* zinc-blende GaAs [F-43m], vacancy of Ga, charge 0, spin 3/2, about C3v symmetry, nucleus: As with 4 Ga at 2.45 to 2.47 Å, 6.9 Å from the atom with the most spin, mean of 6 alike: PBEsol on HSE06 geometries (remark: not a gapped ground state in this method) quadrupole coupling constant e²qQ/h of ⁷⁵As 10.3 MHz, ∫(ρ↑ − ρ↓) dV over the atom's Voronoi cell 0.043 electrons